Computed values

## a shorted capacitor of tetragonal (P4mm) PbZr0.5Ti0.5O3 (001) between Co-ended CoAl(001) electrodes, 17 cation planes thick, ending in (Zr,Ti)O2, ordered alloy, CsCl-type CoAl strained to fit the film, abrupt single-domain model
r2SCAN+rVV10 results
remark: not checked against measurements
out-of-plane lattice strain in the center of the film relative to bulk under the same in-plane strain: -0.7 %
mean cation–anion relative polar displacement along the plane normal in the bulk: 0.42 Å